First-principles data

Al2CS in I-42d, (110) slab, 8.9 Å slab; HISS (remark: doubtful: it includes the strain energy of another functional's geometry); surface energy per unit area: 1.71 J/m²